DFT results

According to HSE06, Ca on Ga's site next to In on Ga's site in beta-Ga2O3 (C2/m) (charge +1, spin 1, on the Ga site with 6 O at a mean 2.00 Å and the Ga site with 6 O at a mean 2.00 Å, about C1 symmetry, nucleus: O with 2 Ga at 1.91 to 2.08 Å and 1 Ca at 2.32 Å, with the most spin) has a net p-electron spin within the atom's projector augmented-wave sphere of 0.683 electrons.
At the HSE06 level, a Cu–Ga defect pair (Cuᵢ–Ga_{Si}) in α-quartz SiO₂ (charge +1, spin 1/2, about C1 symmetry, nucleus: O with 1 Si at 1.64 Å, 1 Cu at 1.85 Å and 1 Ga at 1.91 Å, 1.85 Å from the atom with the most spin) shows a net p-electron spin within the atom's projector augmented-wave sphere of 0.060 electrons.
According to HSE06, Al on Ti's site next to N on O's site in anatase TiO2 (I41/amd) (charge +1, spin 1/2, about Cs symmetry, nucleus: O with 1 N at 1.33 Å and 2 Ti at 2.02 to 2.16 Å, 1.33 Å from the atom with the most spin) has a net p-electron spin within the atom's projector augmented-wave sphere of 0.242 electrons.
According to HSE06, Si on Al's site next to Zn on Al's site in wurtzite AlN (P63mc) (charge +1, spin 1/2, about C1 symmetry, nucleus: N with 3 Al at 1.90 to 1.91 Å and 1 Zn at 2.22 Å, with the most spin) has a net p-electron spin within the atom's projector augmented-wave sphere of 0.408 electrons.